Simulation summary

Formula  Symmetry  System  Method  Volume [Å^3/atom]
ordered In0.5Al0.5P  #160  +2% isotropic strain within the (11-20) plane  PET-OMat-S+D3(BJ) (machine-learned potential)  23.4
Rb2Ag2SeTe  #187  -2% isotropic strain within the (10-10) plane  DFT (LDA)  28.6